First-principles data

monoclinic SeTe5 [C2, no. 5]
functional: PBE+D3(BJ)
mean distance from Te to its 2 nearest neighbours: 2.868 Å
mean distance from Se to its 2 nearest neighbours: 2.704 Å